Relaxed structures from a DFT study of interstitial H in amorphous In-Sb oxide (In:Sb = 5:1)

They can include metastable forms and reference structures, such as a clean host or a free molecule. Learned potentials proposed many of the starting structures, and made any amorphous part.

A periodic cell (HIn50O100Sb10, charge -1), relaxed in HSE06:
161
Lattice="12.7614 0 0 0 12.7614 0 0 0 12.7614" pbc="T T T"
H 6.13 6.311 0.055
O 12.502 6.276 0.199
O 9.22 11.236 0.408
O 2.815 11.823 0.379
In 4.978 2.135 0.5
O 4.041 9.448 0.645
O 9.201 1.528 0.659
In 7.562 12.62 0.807
In 1.33 0.545 1.131
O 2.807 2.235 1.129
Sb 1.511 6.259 1.074
O 12.044 11.842 1.126
In 8.522 9.513 1.218
O 12.384 1.776 1.305
In 5.016 5.716 1.344
O 10.594 4.349 1.466
In 11.466 7.606 1.482
O 5.485 0.336 1.578
O 7.962 5.205 1.58
O 1.502 9.795 1.617
In 4.605 11.254 1.588
O 6.569 2.63 1.764
O 3.191 6.894 1.814
In 10.743 0.525 1.857
In 8.646 3.236 1.854
O 1.127 4.596 2.021
O 9.394 7.782 2.194
O 6.724 10.411 2.349
In 12.081 3.457 2.536
O 0.636 7.326 2.482
O 6.082 7.175 2.611
O 8.323 0.087 2.745
O 11.423 9.309 2.718
In 2.564 3.309 2.927
O 4.262 4.542 2.854
In 0.073 10.824 2.902
In 2.61 8.666 2.98
O 10.303 2.195 3.109
O 1.352 12.502 3.075
O 9.074 10.324 3.238
In 7.873 6.261 3.344
O 4.129 10.1 3.347
In 5.823 1.645 3.431
In 5.782 8.864 3.663
O 3.624 1.672 3.916
O 0.648 2.716 3.944
Sb 9.979 8.767 3.921
Sb 7.604 11.457 3.872
O 11.481 12.195 3.967
O 7.81 2.53 4.064
O 10.967 7.172 4.292
O 5.968 12.488 4.268
O 8.262 7.968 4.535
O 0.969 9.355 4.487
In 0.365 0.77 4.629
O 3.114 7.353 4.641
O 6.401 5.309 4.655
O 12.668 5.356 4.697
In 4.316 5.505 4.699
In 0.318 7.351 4.69
In 9.469 1.348 4.794
O 8.912 4.867 4.769
O 6.762 10.174 5.072
O 2.868 3.972 5.158
O 5.558 2.767 5.255
Sb 7.336 3.819 5.421
O 8.573 12.262 5.369
O 10.55 9.655 5.502
O 5.515 7.99 5.621
In 4.881 11.432 5.73
Sb 3.64 2.218 5.79
In 0.724 3.869 5.848
In 10.671 5.615 5.763
O 11.289 1.252 5.885
O 3.444 9.924 6.1
In 11.134 11.665 6.092
O 0.572 12.135 6.216
O 1.66 1.909 6.311
In 7.44 8.382 6.409
O 4.065 0.467 6.533
Sb 3.739 7.988 6.471
In 1.296 10.146 6.491
O 8.743 2.465 6.566
O 11.537 4.016 6.73
O 4.058 6.079 6.77
O 12.15 7.187 6.857
O 9.434 6.843 6.95
O 1.785 8.004 6.952
O 6.884 4.147 7.245
In 10.616 8.623 7.419
O 8.65 9.753 7.435
In 7.811 11.882 7.422
O 4.021 2.966 7.531
O 12.069 10.174 7.524
O 5.83 11.025 7.522
In 10.687 2.388 7.605
O 1.263 5.045 7.588
O 9.906 12.497 7.573
O 6.778 1.006 7.795
In 1.151 0.488 7.97
Sb 7.687 2.669 8.326
In 3.377 4.796 8.316
Sb 0.685 6.899 8.287
O 7.23 7.544 8.305
O 4.361 8.47 8.252
O 2.036 10.844 8.368
In 4.722 1.284 8.644
O 9.084 4.021 8.725
O 12.383 2.237 8.843
In 8.738 6.053 8.821
In 4.124 10.458 8.874
O 2.709 0.84 9.187
O 2.339 6.685 9.212
O 8.958 1.586 9.441
In 0.43 4.051 9.428
O 9.784 7.904 9.424
In 8.205 9.269 9.45
O 12.519 12.507 9.424
O 12.245 5.894 9.522
In 5.624 7.255 9.495
O 0.057 8.338 9.475
O 8.277 11.395 9.548
In 10.313 12.121 9.512
O 6.195 2.767 9.555
In 0.287 10.437 9.573
O 4.699 5.421 9.8
O 4.854 12.259 9.808
O 2.409 3.859 9.921
O 6.292 9.589 10.193
O 10.948 10.341 10.33
O 7.35 5.996 10.508
In 6.618 11.788 10.68
In 11.328 7.598 10.843
In 12.254 1.489 10.948
O 3.19 10.438 10.903
In 6.129 4.28 10.962
In 3.036 6.517 11.085
In 3.03 12.664 11.059
O 10.605 2.917 11.227
O 10.447 0.368 11.329
O 4.689 7.641 11.269
Sb 9.005 1.895 11.446
O 4.071 1.687 11.483
O 0.265 3.519 11.502
O 7.434 0.707 11.649
O 10.082 6.078 11.681
O 0.613 10.436 11.703
O 1.308 0.98 11.794
In 2.391 3.06 11.861
O 7.952 3.466 11.86
In 5.738 9.085 12.202
In 11.339 4.531 12.305
In 11.202 10.775 12.346
O 1.879 7.888 12.361
O 2.419 5.197 12.496
In 8.17 6.226 12.485
O 4.895 4.128 12.603
O 7.65 8.308 12.581
O 10.955 8.706 12.581
Sb 2.26 9.858 12.564
O 6.223 11.125 12.612

A periodic cell (HIn50O100Sb10, charge -1), relaxed in r2SCAN:
161
Lattice="12.7614 0 0 0 12.7614 0 0 0 12.7614" pbc="T T T"
O 5.212 4.084 0.004
O 9.095 11.151 0.342
O 2.655 11.81 0.256
In 4.831 2.055 0.491
O 9.303 1.443 0.576
O 3.913 9.523 0.598
In 7.63 12.709 0.855
O 2.659 2.34 1.029
Sb 1.445 6.319 0.957
O 11.983 11.865 1.038
In 1.254 0.592 1.107
In 4.654 5.759 1.113
In 8.15 9.508 1.1
O 12.34 1.919 1.394
O 10.808 5.044 1.403
O 7.877 5.225 1.399
In 11.201 7.239 1.444
O 6.701 1.903 1.52
In 8.407 3.17 1.562
O 1.433 9.708 1.626
In 4.554 11.329 1.575
H 6.342 7.805 1.728
O 4.566 0.55 1.903
In 10.77 0.605 1.916
O 1.054 4.635 1.89
O 3.018 6.942 1.94
O 9.123 7.732 2.091
O 6.715 11.31 2.241
O 0.363 7.217 2.327
O 6.012 7.209 2.446
In 11.964 3.732 2.625
O 11.296 9.186 2.627
O 4.226 4.477 2.731
In 12.717 10.756 2.775
O 8.713 0.238 2.931
O 10.138 2.61 2.921
In 2.438 3.32 2.875
In 2.689 8.759 3.032
O 1.321 12.42 2.987
O 8.845 10.273 3.136
In 7.981 6.202 3.266
O 4.312 10.057 3.296
In 5.573 1.65 3.418
Sb 9.822 8.78 3.835
O 11.465 12.167 3.837
O 7.569 2.65 3.891
O 0.572 2.733 3.906
Sb 7.651 11.643 3.927
O 3.387 1.672 3.988
In 5.771 8.704 4.017
O 10.697 7.083 4.196
O 0.992 9.223 4.4
In 0.375 0.751 4.519
O 12.406 5.239 4.532
O 6.384 5.419 4.511
In 0.026 7.326 4.472
O 8.089 7.985 4.521
O 6.156 0.026 4.562
In 9.359 1.529 4.594
In 4.288 5.389 4.631
O 3.699 7.51 4.555
O 8.863 4.854 4.747
O 6.71 10.311 5
O 5.335 2.986 5.134
O 2.717 4.034 5.106
Sb 7.219 3.871 5.35
O 10.564 9.61 5.402
O 8.729 12.212 5.476
O 11.203 1.299 5.63
Sb 3.496 2.266 5.821
In 0.609 3.856 5.796
In 10.568 5.541 5.818
In 4.952 11.504 5.797
O 5.794 8.028 5.997
In 11.036 11.683 5.956
O 3.561 9.883 6.067
O 0.534 12.115 6.097
O 1.56 1.924 6.333
O 8.651 2.513 6.431
In 1.337 10.109 6.385
O 3.996 0.502 6.562
Sb 3.909 7.962 6.559
O 4.105 6.019 6.694
O 12.214 7.146 6.698
In 7.731 8.245 6.678
O 11.492 3.965 6.835
O 1.906 7.967 6.856
O 9.408 6.853 6.971
O 6.75 4.152 7.181
In 10.756 8.63 7.418
In 10.657 2.163 7.519
O 3.981 2.992 7.544
O 1.337 5.024 7.469
O 12.143 10.197 7.463
In 7.855 11.828 7.484
O 8.866 9.787 7.561
O 5.865 11.034 7.6
O 10.059 12.661 7.606
O 6.753 0.998 7.779
In 1.183 0.367 7.9
Sb 0.795 6.869 8.159
O 2.15 10.929 8.186
Sb 7.645 2.702 8.252
In 3.509 4.864 8.331
O 4.407 8.355 8.395
In 4.686 1.284 8.644
O 9.013 4.057 8.664
O 7.527 7.693 8.711
O 12.413 2.099 8.752
In 4.21 10.382 8.932
In 9.001 6.051 9.097
O 2.631 0.944 9.191
In 0.476 3.971 9.24
O 2.431 6.677 9.164
O 8.954 1.618 9.339
O 12.36 5.863 9.384
O 10.185 7.788 9.35
O 0.236 8.342 9.361
O 6.172 2.794 9.533
In 10.427 11.946 9.456
O 12.608 12.332 9.463
In 0.625 10.373 9.596
O 8.228 11.33 9.588
In 5.857 7.377 9.82
O 4.766 12.264 9.841
O 2.458 4.006 9.923
O 4.808 5.555 9.865
In 8.683 9.236 9.885
O 5.801 9.522 10.356
O 10.653 10.158 10.395
O 7.397 5.907 10.65
O 2.772 10.399 10.718
In 6.561 11.762 10.684
In 12.253 1.418 10.837
In 11.664 7.486 10.854
In 6.239 4.215 11.01
In 3.176 6.504 11.042
In 2.966 12.698 11.022
O 10.451 0.296 11.205
O 10.648 2.855 11.196
O 0.287 3.5 11.337
O 10.15 5.906 11.307
O 4.032 1.767 11.401
Sb 9.053 1.792 11.354
O 7.457 0.673 11.588
O 0.377 10.208 11.735
O 1.257 0.997 11.775
In 2.315 3.084 11.798
O 8.009 8.406 11.847
O 8.058 3.377 11.966
O 5.006 7.096 12.086
In 11.425 4.484 12.215
O 1.971 7.859 12.273
In 8.446 6.351 12.413
In 5.749 9.094 12.409
In 11.061 10.585 12.428
O 12.646 6.273 12.525
O 2.686 5.226 12.61
O 10.914 8.466 12.567
Sb 2.13 9.873 12.554
O 5.987 11.339 12.615

A periodic cell (HIn50O100Sb10, charge -1), relaxed in HSE06:
161
Lattice="12.7614 0 0 0 12.7614 0 0 0 12.7614" pbc="T T T"
O 5.236 4.098 0.022
O 2.635 11.84 0.242
O 9.066 11.103 0.33
In 4.814 2.082 0.527
O 9.29 1.398 0.577
O 3.899 9.579 0.566
In 7.636 12.684 0.841
O 2.64 2.382 1.03
Sb 1.434 6.328 0.954
O 11.915 11.846 1.046
In 1.272 0.629 1.1
In 4.616 5.767 1.105
In 8.12 9.454 1.06
O 12.338 1.896 1.432
O 10.866 5.058 1.392
O 7.938 5.213 1.395
In 11.204 7.246 1.434
In 8.395 3.143 1.516
O 6.686 1.9 1.554
O 1.441 9.736 1.637
In 4.567 11.35 1.572
H 6.321 7.794 1.742
O 4.517 0.57 1.917
In 10.759 0.604 1.926
O 1.054 4.651 1.891
O 2.993 6.967 1.926
O 9.138 7.717 2.084
O 0.35 7.222 2.311
O 6.689 11.414 2.263
O 6.011 7.196 2.455
In 11.961 3.717 2.613
O 4.176 4.528 2.736
O 11.289 9.176 2.653
In 12.699 10.764 2.745
O 10.113 2.617 2.905
In 2.426 3.339 2.887
O 8.754 0.213 2.966
In 2.679 8.762 3.04
O 1.287 12.443 2.956
O 8.771 10.228 3.113
O 4.323 10.015 3.242
In 7.971 6.191 3.255
In 5.557 1.603 3.441
Sb 9.789 8.768 3.816
O 0.562 2.744 3.918
Sb 7.647 11.638 3.932
O 11.489 12.124 3.867
O 3.363 1.696 4.002
O 7.568 2.588 3.962
In 5.76 8.691 4.022
O 10.672 7.086 4.209
O 1.004 9.186 4.41
In 0.375 0.747 4.512
O 12.399 5.257 4.541
O 6.363 5.395 4.487
In 12.751 7.333 4.453
O 8.075 7.957 4.509
O 6.159 0.015 4.593
In 9.358 1.521 4.606
In 4.271 5.409 4.64
O 3.71 7.516 4.57
O 8.828 4.844 4.752
O 6.682 10.308 4.973
O 5.314 2.987 5.11
O 2.715 4.05 5.115
Sb 7.187 3.864 5.328
O 10.478 9.6 5.388
O 8.709 12.184 5.488
O 11.209 1.271 5.602
Sb 3.486 2.288 5.825
In 0.612 3.881 5.794
In 10.552 5.525 5.802
In 4.966 11.505 5.826
In 11.053 11.647 5.95
O 5.8 8.027 6.005
O 3.578 9.88 6.045
O 0.596 12.125 6.089
O 1.569 1.951 6.351
In 1.344 10.1 6.38
O 4.013 0.527 6.548
O 8.729 2.483 6.497
Sb 3.921 7.973 6.57
O 4.096 6.034 6.709
O 12.235 7.167 6.702
In 7.739 8.208 6.677
O 11.488 3.955 6.803
O 1.935 7.986 6.893
O 9.412 6.837 6.962
O 6.769 4.098 7.151
In 10.752 8.62 7.386
O 12.127 10.195 7.369
In 10.694 2.132 7.479
O 3.997 3.007 7.535
O 1.328 5.051 7.47
In 7.869 11.81 7.492
O 8.85 9.749 7.57
O 5.867 11.046 7.617
O 10.08 12.627 7.602
O 6.785 0.993 7.796
In 1.233 0.343 7.884
Sb 0.802 6.889 8.159
O 2.17 10.901 8.178
Sb 7.68 2.693 8.253
In 3.508 4.872 8.351
O 4.415 8.368 8.401
In 4.718 1.273 8.604
O 8.961 4.089 8.71
O 7.52 7.668 8.713
O 12.39 2.125 8.766
In 4.225 10.383 8.963
In 8.986 6.065 9.1
O 2.676 0.909 9.171
In 0.476 3.99 9.229
O 2.409 6.659 9.195
O 10.196 7.78 9.322
O 0.237 8.372 9.346
O 8.977 1.643 9.357
O 12.378 5.886 9.379
In 10.461 11.935 9.445
O 12.641 12.318 9.427
O 6.189 2.802 9.513
In 0.688 10.384 9.628
O 8.225 11.307 9.585
O 2.449 3.94 9.88
O 4.789 5.578 9.89
In 5.873 7.377 9.854
In 8.708 9.226 9.87
O 4.789 12.27 9.851
O 5.784 9.501 10.402
O 10.652 10.162 10.394
O 7.378 5.883 10.671
O 2.76 10.426 10.724
In 6.574 11.751 10.694
In 12.256 1.438 10.823
In 11.661 7.492 10.833
In 6.232 4.193 11.008
In 2.989 12.73 11.028
In 3.175 6.581 11.061
O 10.474 0.301 11.173
O 10.656 2.836 11.287
O 0.285 3.524 11.321
O 10.158 5.912 11.31
O 4.025 1.789 11.445
Sb 9.066 1.772 11.355
O 7.494 0.648 11.578
O 0.382 10.246 11.748
O 1.253 1.024 11.764
In 2.308 3.104 11.784
O 8.088 8.366 11.783
O 8.05 3.332 11.976
O 4.988 7.114 12.112
In 11.441 4.51 12.203
O 1.968 7.903 12.285
In 8.448 6.343 12.396
In 11.035 10.574 12.424
O 12.673 6.283 12.499
In 5.742 9.105 12.458
O 2.678 5.261 12.589
O 10.968 8.465 12.56
Sb 2.121 9.91 12.565
O 5.972 11.391 12.618

A periodic cell (HIn50O100Sb10, charge -1), relaxed in r2SCAN:
161
Lattice="12.7614 0 0 0 12.7614 0 0 0 12.7614" pbc="T T T"
O 12.322 6.334 0.049
O 6.252 10.834 0.151
O 2.954 11.915 0.206
O 6.839 7.693 0.258
In 8.07 9.385 0.743
O 9.255 1.617 0.752
In 4.923 3.046 0.918
O 3.92 9.424 0.898
Sb 1.329 6.417 1.013
O 9.524 10.999 0.987
In 7.371 0.438 1.108
In 1.398 0.663 1.102
O 2.797 2.471 1.098
In 4.831 6.357 1.068
O 12.148 11.929 1.059
O 12.433 1.911 1.231
O 10.567 4.489 1.467
In 11.17 7.659 1.507
O 5.344 0.353 1.706
O 7.943 5.153 1.667
H 10.062 10.693 1.746
In 4.79 11.172 1.73
In 10.85 0.604 1.837
O 6.726 2.441 1.763
O 1.553 9.981 1.79
O 1.063 4.71 1.914
O 2.966 7.01 1.936
In 8.777 3.305 2.092
O 9.109 8.003 2.122
O 0.315 7.402 2.404
In 12.079 3.597 2.531
O 4.309 4.556 2.476
O 11.198 9.548 2.646
O 6.903 10.194 2.595
O 8.531 12.751 2.838
In 2.507 3.473 2.919
O 5.711 7.059 2.893
In 0.046 10.907 2.918
O 1.392 12.609 3.043
O 10.397 2.276 3.133
In 2.681 8.809 3.141
In 7.797 6.329 3.303
In 5.774 1.532 3.511
O 4.279 10.211 3.598
O 3.591 1.766 3.83
O 0.67 2.822 3.903
Sb 9.719 9.075 3.901
O 11.495 12.239 3.942
In 5.909 8.825 3.965
Sb 7.826 11.323 4.007
O 7.841 2.451 4.054
O 10.661 7.359 4.186
O 6.198 12.437 4.312
In 4.415 5.618 4.444
O 8.008 8.01 4.545
O 0.959 9.393 4.495
O 8.931 4.819 4.623
O 12.449 5.426 4.566
In 12.754 7.505 4.569
In 0.485 0.839 4.652
O 6.453 5.309 4.704
O 3.273 7.435 4.668
In 9.556 1.308 4.777
O 2.9 4.109 5.008
O 5.566 2.807 5.172
Sb 7.381 3.775 5.415
O 6.835 10.309 5.437
O 10.677 9.697 5.513
O 8.839 12.186 5.498
In 4.819 11.364 5.625
O 11.457 1.357 5.724
Sb 3.626 2.305 5.718
In 10.576 5.603 5.727
In 0.657 3.976 5.759
O 5.615 7.995 5.889
In 11.252 11.707 6.129
O 3.478 9.821 6.2
O 4.02 0.458 6.27
O 1.665 2.016 6.283
O 0.692 12.171 6.273
O 8.875 2.494 6.498
Sb 3.778 7.879 6.602
In 7.584 7.982 6.626
In 1.384 10.149 6.582
O 4.051 5.965 6.717
O 11.53 4.053 6.758
O 12.107 7.221 6.784
O 9.342 6.739 6.989
O 1.797 7.984 7.005
O 6.941 4.051 7.255
In 7.67 11.651 7.298
In 10.632 8.651 7.432
O 6.959 0.931 7.47
In 10.818 2.263 7.534
O 4.099 2.855 7.476
O 1.245 5.068 7.48
O 8.668 9.626 7.477
O 10.274 0.048 7.616
O 12.167 10.162 7.573
O 5.494 11.402 7.673
In 1.268 0.589 8.066
Sb 0.669 6.894 8.232
In 4.957 0.839 8.296
Sb 7.792 2.544 8.282
In 3.358 4.658 8.277
O 4.292 8.283 8.452
O 2.141 10.776 8.508
O 7.337 7.498 8.625
O 12.484 2.207 8.815
O 9.171 3.883 8.781
O 3.021 0.721 9.127
In 8.924 5.937 9.132
In 4.188 10.375 9.106
In 0.383 4.088 9.335
O 2.238 6.417 9.277
O 8.203 11.434 9.316
O 6.249 2.385 9.443
O 12.127 5.9 9.394
O 9.983 7.858 9.375
O 8.938 1.418 9.528
In 10.238 12.155 9.517
O 12.678 12.565 9.542
O 4.789 5.164 9.616
O 0.295 8.288 9.619
In 8.307 9.214 9.608
In 0.331 10.465 9.604
In 5.632 7.017 9.665
O 2.321 3.576 9.768
O 6.013 9.506 10.147
O 11.017 10.386 10.249
O 4.978 12.178 10.271
O 7.242 5.72 10.488
In 5.915 3.897 10.805
In 11.41 7.508 10.892
In 6.869 11.486 10.946
In 12.341 1.47 10.958
In 2.656 7.318 10.996
O 3.241 9.568 11.053
In 3.441 0.521 11.183
O 10.632 2.813 11.245
O 10.495 0.252 11.445
O 0.197 3.66 11.444
O 9.858 5.954 11.447
Sb 9.024 1.803 11.492
O 8.384 9.929 11.524
O 4.615 7.172 11.62
O 4.352 2.472 11.692
O 0.649 10.601 11.737
O 7.582 0.482 11.828
O 1.522 1.239 11.783
O 7.874 3.333 11.793
In 2.274 3.421 11.867
In 5.345 9.055 12.091
In 11.22 4.54 12.25
In 11.181 10.792 12.296
O 2.42 5.54 12.385
In 7.867 5.754 12.446
O 10.969 8.708 12.52
O 1.554 8.093 12.58
O 5.683 4.796 12.749
Sb 2.21 10.034 12.707

A periodic cell (HIn50O100Sb10, charge -1), relaxed in HSE06:
161
Lattice="12.7614 0 0 0 12.7614 0 0 0 12.7614" pbc="T T T"
O 12.307 6.332 0.098
O 6.282 10.785 0.15
O 2.879 11.954 0.156
O 6.797 7.685 0.269
O 9.19 1.647 0.704
In 8.042 9.357 0.727
In 4.919 3.107 0.916
O 3.909 9.479 0.891
O 9.46 10.962 0.928
Sb 1.318 6.433 1.033
In 7.348 0.434 1.081
In 1.503 0.721 1.089
O 12.493 1.919 1.095
O 2.809 2.517 1.104
In 4.834 6.381 1.09
O 12.028 11.886 1.087
O 10.585 4.381 1.454
In 11.188 7.715 1.517
In 10.855 0.699 1.569
O 5.35 0.282 1.7
O 7.996 5.146 1.67
H 9.972 10.769 1.728
O 6.679 2.423 1.772
O 1.55 10.017 1.82
In 4.906 11.088 1.801
O 1.064 4.736 1.943
O 2.964 7.04 1.931
In 8.781 3.281 2.101
O 9.116 8.015 2.119
O 0.318 7.416 2.424
In 12.119 3.528 2.477
O 4.298 4.591 2.467
O 6.88 10.154 2.628
O 11.189 9.553 2.687
O 8.476 12.69 2.805
In 2.516 3.505 2.93
O 5.735 7.051 2.906
In 0.017 10.941 2.919
O 10.435 2.151 3.04
O 1.31 12.678 3.004
In 2.649 8.811 3.17
In 7.798 6.307 3.313
In 5.755 1.48 3.487
O 4.278 10.162 3.622
O 3.598 1.784 3.816
O 0.682 2.835 3.891
Sb 9.699 9.061 3.909
O 7.915 2.432 4.023
In 5.901 8.792 4.007
Sb 7.812 11.305 4.015
O 10.647 7.351 4.182
O 11.592 12.131 4.175
O 6.164 12.393 4.294
In 4.431 5.623 4.457
O 0.964 9.375 4.534
O 6.455 5.232 4.648
O 12.454 5.459 4.636
In 12.717 7.525 4.591
O 8.008 7.985 4.553
In 0.477 0.836 4.691
In 9.621 1.248 4.742
O 8.938 4.811 4.651
O 3.332 7.453 4.675
O 2.942 4.11 4.998
O 5.614 2.73 5.151
Sb 7.403 3.725 5.377
O 6.834 10.308 5.452
O 8.804 12.191 5.491
O 11.484 1.531 5.65
O 10.608 9.631 5.556
In 4.816 11.361 5.64
Sb 3.64 2.31 5.697
In 0.643 3.978 5.77
In 10.578 5.598 5.753
O 5.638 7.976 5.922
O 4.033 0.47 6.247
O 3.494 9.818 6.215
In 11.31 11.592 6.192
O 1.684 2.045 6.261
O 0.746 12.196 6.35
O 8.889 2.458 6.497
Sb 3.792 7.88 6.613
In 7.603 7.966 6.641
In 1.416 10.15 6.62
O 4.051 5.974 6.72
O 11.547 4.1 6.838
O 12.126 7.239 6.825
O 9.346 6.733 7.007
O 1.825 7.987 7.024
O 6.948 4.012 7.194
In 7.635 11.627 7.292
O 4.105 2.87 7.442
O 6.965 0.914 7.477
In 10.843 2.264 7.49
O 1.262 5.091 7.486
In 10.627 8.615 7.461
O 8.652 9.609 7.501
O 10.407 0.059 7.599
O 12.185 10.129 7.58
O 5.476 11.414 7.679
In 1.27 0.618 8.093
Sb 7.79 2.542 8.248
Sb 0.692 6.912 8.248
In 4.964 0.856 8.266
In 3.361 4.663 8.269
O 4.316 8.291 8.447
O 7.323 7.492 8.64
O 2.149 10.732 8.551
O 12.485 2.209 8.804
O 9.104 3.902 8.788
O 3.045 0.73 9.103
In 4.187 10.379 9.123
In 8.889 5.938 9.155
In 0.37 4.094 9.299
O 2.254 6.455 9.293
O 8.209 11.445 9.301
O 6.255 2.398 9.409
O 12.167 5.918 9.414
O 9.972 7.845 9.389
O 8.947 1.427 9.494
In 10.226 12.189 9.506
O 4.817 5.145 9.583
O 0.281 8.299 9.626
In 8.296 9.204 9.598
In 0.334 10.48 9.634
O 12.73 12.585 9.589
O 2.307 3.608 9.749
In 5.609 7.007 9.664
O 5.989 9.534 10.153
O 11.013 10.435 10.236
O 4.974 12.177 10.292
O 7.228 5.741 10.515
In 5.917 3.894 10.792
In 11.405 7.482 10.886
In 6.869 11.469 10.938
In 12.351 1.502 10.957
In 2.622 7.346 11.025
O 3.21 9.578 11.083
In 3.45 0.55 11.159
O 10.609 2.817 11.256
O 10.484 0.288 11.44
Sb 8.996 1.815 11.442
O 0.175 3.68 11.408
O 9.848 5.948 11.462
O 8.365 9.884 11.5
O 4.59 7.186 11.598
O 4.35 2.511 11.697
O 7.592 0.463 11.806
O 1.557 1.306 11.755
O 7.834 3.313 11.752
In 2.261 3.453 11.837
O 0.614 10.577 11.77
In 5.304 9.063 12.077
In 11.212 4.546 12.244
In 11.147 10.753 12.283
O 2.38 5.555 12.394
In 7.841 5.767 12.462
O 10.977 8.687 12.5
O 1.549 8.111 12.62
Sb 2.194 10.068 12.732
O 5.687 4.833 12.751

A periodic cell (In50O100Sb10), relaxed in r2SCAN:
160
Lattice="12.7614 0 0 0 12.7614 0 0 0 12.7614" pbc="T T T"
O 5.223 4.303 0.034
O 2.922 11.755 0.116
O 7.527 7.979 0.278
O 6.47 10.907 0.438
O 9.309 1.456 0.597
In 8.608 9.693 0.609
In 4.917 2.346 0.662
O 4.024 9.409 0.784
O 9.599 11.475 0.799
In 7.501 0.172 1.032
Sb 1.346 6.311 1.021
O 12.315 11.828 1.013
In 1.291 0.532 1.052
O 2.743 2.323 1.064
O 10.533 4.443 1.242
In 4.75 5.94 1.218
O 12.325 1.732 1.256
In 11.302 7.594 1.382
O 5.24 0.407 1.548
O 7.754 5.1 1.488
In 8.714 3.244 1.601
In 4.552 11.284 1.611
O 6.814 2.232 1.693
O 1.633 9.809 1.708
In 10.749 0.347 1.839
O 0.982 4.603 1.882
O 2.956 6.913 1.952
In 11.967 3.451 2.411
O 0.312 7.28 2.435
O 9.465 7.386 2.39
O 5.913 7.148 2.583
O 11.129 9.408 2.596
O 4.245 4.524 2.727
O 7.956 9.884 2.813
In 0.1 10.76 2.818
O 8.572 0.016 2.899
In 2.475 3.381 2.861
O 10.224 2.3 2.966
O 1.505 12.463 2.991
In 2.775 8.717 3.108
In 7.783 6.173 3.23
O 4.444 10.108 3.417
In 5.776 1.598 3.488
Sb 9.637 8.843 3.728
O 3.571 1.725 3.821
In 6.069 8.775 3.841
O 11.61 12.18 3.804
O 0.592 2.782 3.86
O 6.075 12.352 4.019
O 7.68 2.521 4.123
Sb 7.883 11.468 4.139
O 0.983 9.312 4.393
In 0.516 0.77 4.523
O 8.047 7.902 4.527
O 12.293 5.41 4.6
In 4.311 5.455 4.62
In 0.049 7.426 4.639
In 9.456 1.557 4.722
O 8.896 4.84 4.696
O 6.401 5.405 4.694
O 3.292 7.357 4.655
O 9.579 10.496 4.747
O 10.755 7.904 4.984
O 2.75 4.032 5.064
O 5.426 2.942 5.154
O 6.81 10.319 5.311
Sb 7.285 3.864 5.441
O 11.363 1.284 5.596
In 4.826 11.341 5.563
O 8.458 12.617 5.577
Sb 3.567 2.272 5.715
In 0.631 3.932 5.742
O 5.639 8.021 5.793
In 10.557 5.474 5.879
In 11.171 11.747 5.912
O 3.445 9.816 6.028
O 4.059 0.448 6.242
O 1.619 1.923 6.24
O 0.664 12.13 6.167
In 1.329 10.103 6.448
Sb 3.81 7.904 6.539
O 8.867 2.603 6.597
In 7.573 7.95 6.6
O 11.562 3.921 6.842
O 4.101 5.976 6.756
O 12.157 7.029 6.872
O 1.819 7.948 6.945
O 9.293 6.631 7.045
O 11.936 10.042 6.956
O 6.86 4.149 7.27
In 10.617 8.458 7.303
In 7.59 11.823 7.325
O 8.744 9.575 7.365
In 10.806 2.084 7.506
O 4.027 2.836 7.493
O 1.316 5.025 7.494
O 10.239 12.708 7.532
O 6.822 1.077 7.57
O 5.489 11.373 7.625
In 1.235 0.492 7.939
In 4.869 0.912 8.309
Sb 7.737 2.673 8.33
Sb 0.753 6.842 8.262
O 4.424 8.353 8.341
In 3.468 4.7 8.352
O 2.097 10.688 8.374
O 7.355 7.517 8.613
O 12.516 2.104 8.756
O 9.027 3.994 8.947
O 2.963 0.559 9.052
In 4.152 10.311 9.107
In 8.897 6.005 9.176
O 8.165 11.44 9.233
In 0.433 3.994 9.262
O 2.362 6.528 9.274
O 9.987 7.871 9.341
O 8.937 1.454 9.414
O 0.155 8.338 9.405
In 10.276 12.004 9.408
O 12.664 12.434 9.398
O 6.233 2.624 9.541
O 12.288 5.86 9.511
In 8.357 9.253 9.515
In 0.442 10.412 9.624
O 2.391 3.606 9.761
O 4.742 5.393 9.841
In 5.703 7.205 9.767
O 11.109 10.292 10.211
O 4.932 11.979 10.266
O 6.047 9.309 10.366
O 7.283 5.908 10.703
In 11.448 7.611 10.824
In 12.32 1.402 10.858
In 6.096 4.109 10.945
O 3.178 9.36 10.901
In 6.849 11.474 10.942
In 3.276 0.257 11.097
O 10.657 2.768 11.131
In 2.989 6.987 11.123
O 10.518 0.203 11.25
Sb 9.039 1.753 11.395
O 0.267 3.536 11.386
O 10.012 6.008 11.354
O 8.464 10.152 11.363
O 4.189 2.076 11.511
O 7.478 0.543 11.715
O 1.412 1.049 11.733
O 0.662 10.412 11.715
In 2.344 3.258 11.827
O 8.018 3.344 11.91
O 4.867 7.07 12.043
In 11.322 4.505 12.078
In 11.231 10.886 12.245
In 5.737 8.911 12.437
O 2.472 5.363 12.458
In 8.264 6.088 12.516
O 1.658 7.902 12.512
O 10.75 8.756 12.53
Sb 2.274 9.818 12.598
O 12.37 6.335 12.739
